Calculations on orthorhombic KBaPtBi (Ama2, orthorhombic) with HSEsol yield a net moment of 0.0 μB per atom.